Calculated properties

* bare W(110) surface, reaction AlMe2(OiPr) → AlMe(OiPr)* + Me* (AlMe2(OiPr) = isopropoxodimethylaluminium) at a full inhibitor layer of aniline (bound by aniline → C6H6N* + ½ H2; 2.7 per nm²), 1.48 nm² cell, gas at 10 Pa: transition-state theory on rev-vdW-DF2//r²SCAN+rVV10 (remark: not checked against measurements; an unconfirmed saddle; the inhibitors move aside, over an unknown barrier; the top may be a constrained point on the way into the layer; with estimated vibrations) log10 k_fwd (k_fwd in s⁻¹, adsorbed reactant) at 250 °C 1.8
* clean (100)-oriented TiN surface, reaction Mo(CO)6 → Mo(CO)5* + CO* at a full inhibitor layer of ethanol (bound by EtOH → C2H5O* + ½ H2; 6.7 per nm²), 1.78 nm² cell, gas at 10 Pa: transition-state theory on optB88-vdW//r²SCAN+rVV10 (remark: not checked against measurements; from a constrained structure, not a true saddle; its electronic state is in doubt; the product can fall back, so it assumes a further step that takes 1 s; with estimated vibrations) log10 of net reaction events per site per second at 150 °C, disregarding competing reactions -20.5, log10 of net reaction events per site per second at 250 °C, disregarding competing reactions -19.6, log10 of net reaction events per site per second at 350 °C, disregarding competing reactions -18.9
* wurtzite CoO(0001) with 5.7 bridging OH per nm² (a model of cobalt's native oxide), tricarbonyl(trimethylenemethane)ruthenium adsorbed on a full inhibitor layer of butylphosphonic acid (bound by BuPO3H2 → PC4H10O3* + H*; 2.8 per nm²), 1.40 nm² cell: HSE06-D3(BJ)//r²SCAN+rVV10 (remark: not checked against measurements) molecular ΔE_ads (negative for binding) -0.62 eV
* amine-functionalized monoclinic HfO2(001) bearing 3.8 bridging NH2 and 3.8 bridging OH groups per square nanometer, HfCl4 adsorbed on a full inhibitor layer of aniline (bound by aniline + NH2* → C6H6N* + NH3; 3.8 per nm²), 1.06 nm² cell, gas at 10 Pa: transition-state theory on optB88-vdW//r²SCAN+rVV10 (remark: not checked against measurements; the slab has a lower form; with estimated vibrations) log10 of the equilibrium fractional coverage by the intact molecule at 250 °C, ignoring reactions -6.9